Relaxed structures from a DFT study of the reaction Si-O + HCl → Si-Cl + H-O of one molecule with one Si-O bond in borophosphosilicate glass with three B and two P to 14 Si (modelled as Si28B6P4O75)

They can include metastable forms, forms that only their symmetry keeps from distorting, and reference structures, such as a clean host or a free molecule. Many lattices were held, and may come from another functional. Learned potentials proposed many of the starting structures, and made any amorphous part.

A cell of the film after the reaction (6 B, 1 Cl, 1 H, 75 O, 4 P and 28 Si atoms), relaxed in r2SCAN+rVV10:
115
Lattice="11.5217 0.0742 -0.0318 0.0749 11.6752 -0.374 -0.0308 -0.3733 11.58" pbc="T T T"
Si 9.734 5.327 -0.184
O 1.874 0.157 -0.004
O 2.025 3.207 0.205
O 4.135 7.607 0.247
Si 8.428 8.065 0.159
O 3.908 10.287 0.25
O 9.322 9.416 0.276
O 6.426 10.98 0.329
Si 7.241 0.631 0.397
Si 3.598 3.562 0.356
O 1.794 6.543 0.366
O 3.845 5.156 0.5
Si 0.451 0.602 0.553
Cl 9.453 3.31 0.626
P 3.292 6.578 0.824
O 11.251 11.14 0.832
O 8.729 0.317 0.925
Si 9.691 10.755 1.091
O 6.562 1.865 1.212
Si 5.109 10.691 1.225
B 1.219 3.046 1.316
O 9.879 5.748 1.413
O 0.615 1.85 1.56
O 4.153 2.911 1.72
O 8.113 7.653 1.705
Si 5.303 1.911 2.226
O 1.135 4.068 2.208
O 4.674 0.429 2.352
Si 8.836 6.387 2.43
O 3.152 6.63 2.395
O 5.447 9.635 2.411
O 9.489 10.602 2.691
O 7.602 5.438 2.924
O 5.304 5.507 3.443
O 9.813 6.797 3.647
O 5.775 2.454 3.687
Si 3.773 5.886 3.713
B 6.581 5.946 3.68
Si 1.384 4.058 3.804
B 5.291 9.81 3.763
O 11.278 0.452 4.142
O 2.891 4.593 4.074
Si 10.233 10.998 4.069
O 4.142 10.402 4.217
O 1.345 2.532 4.308
O 0.324 5.045 4.509
O 6.837 6.916 4.598
O 6.255 9.436 4.647
O 10.907 9.67 4.72
Si 10.518 5.971 4.835
Si 0.838 1.196 5.041
O 3.593 6.931 4.977
P 5.674 2.046 5.19
O 6.765 0.916 5.332
O 4.326 1.278 5.29
O 2.031 0.173 5.38
O 9.409 4.935 5.387
Si 7.091 8.278 5.395
O 8.65 8.641 5.449
O 9.126 -0.064 5.53
Si 3.582 -0.142 5.618
Si 10.222 8.66 5.792
O 10.893 7.18 5.853
O 5.832 3.138 6.133
Si 8.148 1.001 6.225
O 8.736 2.497 6.171
O 0.154 1.695 6.42
P 4.049 6.617 6.454
O 5.225 5.767 6.588
Si 9.133 3.985 6.654
O 3.925 11.083 6.763
O 6.673 8.203 6.964
O 4.276 8.037 7.075
O 2.781 6.027 7.161
O 1.648 3.7 7.326
O 10.464 9.257 7.262
Si 0.302 2.862 7.51
O 10.549 3.906 7.466
O 8.038 4.709 7.578
O 7.82 0.558 7.728
B 5.553 8.062 7.71
Si 2.607 4.718 8.136
O 6.049 10.713 8.314
O 4.774 1.382 8.522
O 3.961 3.952 8.473
Si 10.25 10.154 8.546
Si 4.531 -0.22 8.551
O 10.706 0.008 8.561
Si 7.493 11.375 8.656
O 8.684 10.288 8.944
O 0.396 2.069 8.962
Si 7.419 4.649 9.058
O 5.572 7.947 9.05
Si 4.908 2.852 9.172
O 6.42 3.396 9.199
O 9.441 2.026 9.312
P 10.715 1.295 9.435
O 3.659 10.934 9.366
O 1.92 5.22 9.495
O 6.75 5.991 9.579
O 11.229 9.627 9.703
H 9.066 3.271 9.805
B 6.469 7.305 9.862
O 8.748 4.272 10.015
O 0.36 7.31 10.026
B 0.697 8.626 9.99
O 1.985 9.021 10.207
O 7.215 0.563 10.389
Si 0.916 5.889 10.561
Si 2.886 10.299 10.631
O 4.397 2.642 10.696
O 11.049 0.833 10.841
O 11.233 4.939 10.791
O 7.044 7.983 10.889
O 9.129 6.481 10.961
